First-principles data

A (010)-oriented surface of intermetallic TaMo (Cmmm) (thickness t = 7.0 Å) was studied in PBE, where its workfunction equals 4.70 eV.
The (101) surface of ThCr2Si2-type BaRh2As2 (I4/mmm) (7.7 Å film) was studied in r2SCAN+rVV10 (remark: doubtful), where its workfunction equals 3.84 eV.
Within PBE, the (11-20) surface of GeSiCSn (R3m) (9.4 Å film) is found to have a workfunction of 4.49 eV.
Within r2SCAN, an atomically thin sheet of hafnium telluride (HfTe2) (P-3m1) (4 layers thick) is found to have a workfunction of 4.83 eV.
A (11-20)-oriented surface of intermetallic LiYGa4 (P-6m2) (thickness t = 8.7 Å) was studied in PBE, where its workfunction equals 4.19 eV.
Within PBE, a (110)-oriented surface of intermetallic ScPdZnAl (F-43m) (thickness t = 11.3 Å) is found to have a workfunction of 3.98 eV.
Within PBEsol, the (100) surface of LaTe2 (Pma2) (20.3 Å film) is found to have a workfunction of 4.46 eV.
A (11-20)-oriented surface of WC-type NbN (thickness t = 7.3 Å) was studied in PBE, where its workfunction equals 4.01 eV. When NbN (phase not stated) is measured, the work function is 3.92 eV.
Within PBEsol, a (100)-oriented surface of intermetallic PdAg2 (C2/m) (thickness t = 12.7 Å) is found to have a workfunction of 4.54 eV.
A (010)-oriented surface of intermetallic Fe3Ni2 (Fmmm) (thickness t = 5.7 Å) was studied in PBE, where its workfunction equals 4.72 eV.
As substituting for Te (next to 3 Sb) in a sheet of BiSbSTe2 (12.5% As) was studied in HSE06 (remark: doubtful: the k-mesh, or the interpolation on it, may be too coarse), where its workfunction equals 5.37 eV.
Within PBE, the (001) surface of C49 TiSi2 (Cmcm) (5.4 Å film) is found to have a workfunction of 4.42 eV. Experiment gives TiSi2 (Fddd) a work function of 4.1 eV.
Within r2SCAN, a (11-20)-oriented surface of cobalt nickel arsenide (CoNiAs2) (P-3m1) (thickness t = 7.2 Å) is found to have a workfunction of 5.15 eV.
The (001) surface of Ta3Ge2Si4 (C2) (13.3 Å film) was studied in r2SCAN+rVV10, where its workfunction equals 4.40 eV.
Within PBEsol, a (100)-oriented surface of calcium palladium arsenide (CaPd2As2) (I4/mmm) (thickness t = 4.3 Å) is found to have a workfunction of 4.20 eV.
Within PBE, the (010) surface of PdNiSi2 (P21/m) (3.4 Å film) is found to have a workfunction of 4.56 eV.